Calculated properties

crystal & space group & functional & result \\
\hline
ThP2S6 & P42/m & r2SCAN+rVV10 & average phonon frequency of the Th atoms 93 cm-1; average phonon frequency of the P atoms 413 cm-1; average phonon frequency of the S atoms 245 cm-1 \\
Sc$_2$Te$_3$ & C2/m & r2SCAN+rVV10 & average phonon frequency of the Sc atoms 181 cm-1; average phonon frequency of the Te atoms 102 cm-1 \\
Cu₂CoSiS₄ & #121 & DFT-r2SCAN & average phonon frequency of the Cu atoms 126 cm-1; average phonon frequency of the Co atoms 168 cm-1; average phonon frequency of the Si atoms 369 cm-1; average phonon frequency of the S atoms 288 cm-1 \\
RuTa2O7F & Cmmm & DFT-r2SCAN & average phonon frequency of the Ru atoms 255 cm-1; average phonon frequency of the Ta atoms 185 cm-1; average phonon frequency of the O atoms 459 cm-1; average phonon frequency of the F atoms 323 cm-1 \\
FeGaSbO$_6$ & C2/c & r2SCAN+U & average phonon frequency of the Fe atoms 211 cm-1; average phonon frequency of the Ga atoms 224 cm-1; average phonon frequency of the Sb atoms 224 cm-1; average phonon frequency of the O atoms 450 cm-1 \\
Si$_5$H$_8$Cl$_4$ & I$\bar{4}$ & r2SCAN+rVV10 & average phonon frequency of the Si atoms 327 cm-1; average phonon frequency of the H atoms 1192 cm-1; average phonon frequency of the Cl atoms 164 cm-1 \\
cubic Rb$_2$MnF$_6$ & - & r2SCAN+U & average phonon frequency of the Rb atoms 79 cm-1; average phonon frequency of the Mn atoms 384 cm-1; average phonon frequency of the F atoms 301 cm-1 \\
Ca3AlAs3 & Pnma & DFT-r2SCAN & average phonon frequency of the Ca atoms 169 cm-1; average phonon frequency of the Al atoms 273 cm-1; average phonon frequency of the As atoms 145 cm-1 \\
Y$_3$ScO$_6$ & Cmc2$_1$ & DFT-r2SCAN & average phonon frequency of the Y atoms 192 cm-1; average phonon frequency of the Sc atoms 306 cm-1; average phonon frequency of the O atoms 403 cm-1 \\
Ag2MgSnSe4 & I-4 & r2SCAN+rVV10 & average phonon frequency of the Ag atoms 72 cm-1; average phonon frequency of the Mg atoms 247 cm-1; average phonon frequency of the Sn atoms 141 cm-1; average phonon frequency of the Se atoms 142 cm-1 \\
BaMnO$_2$Br & Cmcm & r2SCAN+U & average phonon frequency of the Ba atoms 97 cm-1; average phonon frequency of the Mn atoms 271 cm-1; average phonon frequency of the O atoms 420 cm-1; average phonon frequency of the Br atoms 84 cm-1 \\
stannite copper zinc germanium sulfide & I-42m & DFT-r2SCAN & average phonon frequency of the Cu atoms 121 cm-1; average phonon frequency of the Zn atoms 142 cm-1; average phonon frequency of the Ge atoms 202 cm-1; average phonon frequency of the S atoms 278 cm-1 \\
Rb2MgH4 & Pnma & DFT-r2SCAN & average phonon frequency of the Rb atoms 62 cm-1; average phonon frequency of the Mg atoms 214 cm-1; average phonon frequency of the H atoms 745 cm-1 \\
Li$_2$O$_2$ & P4$_2$/mnm & DFT-r2SCAN & average phonon frequency of the Li atoms 442 cm-1; average phonon frequency of the O atoms 386 cm-1 \\
Ga$_4$BiAs$_3$ & Amm2 & r2SCAN+rVV10 & mean vibrational frequency 163 cm-1; Debye temp. (from avg. phonon frequency) 313 K; largest gap in the phonon spectrum 0 cm-1; zero-point energy 30.3 meV atom⁻¹; specific heat at constant volume at 298 K 0.263 kJ/(kg K) \\
Na₃HoCl₆ & #14 & r2SCAN+rVV10 & average phonon frequency of the Na atoms 140 cm-1; average phonon frequency of the Ho atoms 109 cm-1; average phonon frequency of the Cl atoms 152 cm-1 \\